crystal  system  theory  WF after adsorption [eV]
Ru(0001), with a full layer of H in fcc hollows  intact adsorbed GaCl3, coverage 0.99 per nm²  r²SCAN on r²SCAN+rVV10 geometries  6.34